{"formula": "Σ25 (534)[11-2] symmetric tilt grain boundary in bcc Mo", "xc": "r²SCAN", "nearest-neighbor Mo-Mo distance (shortest) [Å]": 2.48}
{"formula": "(21-32) TB in MoP (WC structure)", "xc": "r²SCAN", "nearest-neighbor Mo-Mo distance (shortest) [Å]": 2.64, "minimum Mo-P distance [Å]": 2.36, "nearest-neighbor P-P distance (shortest) [Å]": 2.57}